With r²SCAN molecular dynamics, we obtain for a struck N lattice atom in aluminum nitride in P63mc, no. 186 (B4 (wurtzite) structure, knock-on atom with 4 bonds to Al, 192-atom box at 0 K, impulse tilted about 3° from one bond and directed towards its other end, 3° from aiming at a first neighbour, at 71° to the c axis, Al atom at forward distance 1.9 Å and lateral offset 0.1 Å, one simulation with 39.1 eV initial kinetic energy) a distance of the primary knock-on atom (PKA) from its initial position at 26.35 fs of 1.01 angstrom, a distance of the primary knock-on atom (PKA) from its initial position at 40.26 fs of 1.76 angstrom, a distance of the primary knock-on atom (PKA) from its initial position at 58.84 fs of 1.29 angstrom, a distance of the primary knock-on atom (PKA) from its initial position at 87.05 fs of 0.26 angstrom, a distance of the primary knock-on atom (PKA) from its initial position at 132.45 fs of 0.53 angstrom and a distance of the primary knock-on atom (PKA) from its initial position at 194.77 fs of 0.72 angstrom.
With r²SCAN molecular dynamics, we obtain for a recoiling As atom in GaAs in F-43m (bonded to 4 Ga, 144-atom cell at 0 K, kicked along [0.75 0.4 1], 54° from pointing at a bonded neighbour, on a line that passes 1.3 Å from the As atom 3.8 Å ahead, one trajectory after a recoil of 14.3 eV) a distance of the primary knock-on atom (PKA) from its initial position at 60.43 fs of 2.82 angstrom, a distance of the primary knock-on atom (PKA) from its initial position at 93.27 fs of 3.56 angstrom, a distance of the primary knock-on atom (PKA) from its initial position at 139.82 fs of 4.29 angstrom, a distance of the primary knock-on atom (PKA) from its initial position at 199.82 fs of 4.69 angstrom, a distance of the primary knock-on atom (PKA) from its initial position at 304.82 fs of 5.07 angstrom and a distance of the primary knock-on atom (PKA) from its initial position at 454.82 fs of 4.33 angstrom.
Calculations on a struck Si lattice atom in silicon in Fd-3m, no. 227 (PKA coordinated by 4 Si, 144-atom supercell, 0 K, recoil direction [-0.46 -1 -0.53], 60° from the direction to a bonded neighbor, impact parameter 0.8 Å with the Si atom 4.4 Å ahead, single trajectory, PKA energy 13.1 eV) with r²SCAN molecular dynamics yield a distance of the primary knock-on atom (PKA) from its initial position at 3.57 fs of 0.34 angstrom, a distance of the primary knock-on atom (PKA) from its initial position at 4.79 fs of 0.45 angstrom, a distance of the primary knock-on atom (PKA) from its initial position at 7.28 fs of 0.67 angstrom, a distance of the primary knock-on atom (PKA) from its initial position at 11.22 fs of 1.00 angstrom, a distance of the primary knock-on atom (PKA) from its initial position at 16.85 fs of 1.45 angstrom and a distance of the primary knock-on atom (PKA) from its initial position at 24.45 fs of 2.00 angstrom.
Calculations on a recoiling Si atom in SiO2 (α-quartz structure, bonded to 4 O, 180-atom cell at 0 K, kicked about 3° off the line of one of its bonds, towards that neighbour, 3° from pointing at a bonded neighbour, 109° from the c axis, on a line that passes 0.1 Å from the O atom 1.6 Å ahead, one trajectory after a recoil of 29.7 eV) with r²SCAN molecular dynamics yield a distance of the primary knock-on atom (PKA) from its initial position at 36.74 fs of 0.66 angstrom, a distance of the primary knock-on atom (PKA) from its initial position at 56.72 fs of 0.60 angstrom, a distance of the primary knock-on atom (PKA) from its initial position at 81.52 fs of 0.30 angstrom, a distance of the primary knock-on atom (PKA) from its initial position at 122.46 fs of 0.93 angstrom, a distance of the primary knock-on atom (PKA) from its initial position at 185.75 fs of 1.19 angstrom and a distance of the primary knock-on atom (PKA) from its initial position at 276.43 fs of 0.89 angstrom.